formula & symmetry & system & theory & energy of formation [eV] \\
\hline
alpha-quartz GeO2 & - & neutral missing germanium atom, Ge-rich growth conditions & DFT (r2SCAN) & 10.56 \\
Zn2Na2O3 & P4_32_12, tetragonal & neutral missing sodium atom, Na-rich growth conditions & DFT (r2SCAN) & 3.41 \\
gamma-Zn11Co2 & - & neutral missing zinc atom, Wyckoff position 8c at (0.4, 0.4, 0.4), Zn-rich limit & DFT (r2SCAN) & 0.62 \\
Ca2BiO2(AsO4) & Cmc21 & neutral Bi vacancy, Bi-rich & DFT (r2SCAN) & 6.63 \\
Co2Mg3Sm4 & P2/m, monoclinic & neutral missing magnesium atom, Wyckoff position 1b (0, 0.5, 0), in the Mg-rich limit & DFT (r2SCAN) & 1.19 \\
Co2B2O5 & P-1, triclinic & neutral missing cobalt atom, Wyckoff position 2i (0.23, 0.22, 0.36), Co-rich limit & r2SCAN+U & 3.94 \\
GaPd2Ca2 & C2/c, monoclinic & neutral missing palladium atom, Pd-rich growth conditions & DFT (r2SCAN) & 2.01 \\
La3Ge6N11 & P4bm & neutral Ge vacancy, site 4c at 0.38 0.88 0.06, Ge-rich & DFT (r2SCAN) & 4.78 \\
Cu2SO4 & Fddd, orthorhombic & neutral missing oxygen atom, O-rich growth conditions & r2SCAN+rVV10 & 2.69 \\
Rh2As & Fm-3m & neutral As vacancy, As-rich & DFT (r2SCAN) & 5.10 \\
LiH2C5O4 & P-1, triclinic & neutral missing oxygen atom, Wyckoff position 2i (0.3, 0.58, 0.34), O-rich limit & DFT (r2SCAN) & 2.95 \\
Ba2B10O17 & P-1 & neutral B vacancy, site 2i at 0.25 0.11 0.7, B-rich & DFT (r2SCAN) & 9.43 \\
infinite-layer CuCaO2 & - & neutral missing oxygen atom, O-rich growth conditions & DFT (r2SCAN) & 2.64 \\
SrGeO3 & P-1, triclinic & neutral missing strontium atom, Wyckoff position 2i (0.42, 0.84, 0.99), Sr-rich limit & DFT (r2SCAN) & 10.97 \\
V2MgO5 & Cmcm, orthorhombic & neutral missing magnesium atom, Mg-rich growth conditions & r2SCAN+U & 5.84 \\
Al8Cu4Ca & I4/mmm, tetragonal & neutral missing calcium atom, Ca-rich growth conditions & DFT (r2SCAN) & 2.11 \\